Calculated properties

Pt4NiFe (Cmmm, no. 65) / r2SCAN + SOC / orbital moments (spins along a, Fe): 0.061 μB / orbital moments (spins along a, Ni): -0.003 μB / orbital moments (spins along c, Fe): 0.063 μB / orbital moments (spins along c, Ni): -0.003 μB